At the rev-vdW-DF2 level, Ru_4/m-WO3(001) (clean surface) (lowest form found, unreacted with the surface) (remark: the same calculation in r2SCAN+rVV10 missed its lab check; an atom lies within the surface; the flat form isn't level) shows an energy to detach one atom as an isolated adatom of 2.89 eV.

At the rev-vdW-DF2 level, the Fe_4 cluster on the clean wurtzite ZnO(10-10) surface (lowest form found, unreacted with the surface) (remark: the same calculation in r2SCAN+rVV10 missed its lab check; rests on an intact structure that is metastable against reacting with the surface; the flat form isn't level) shows an energy to detach one atom as an isolated adatom of 1.23 eV and an energy to split into adsorbed clusters of 2 and 2 atoms of 1.97 eV.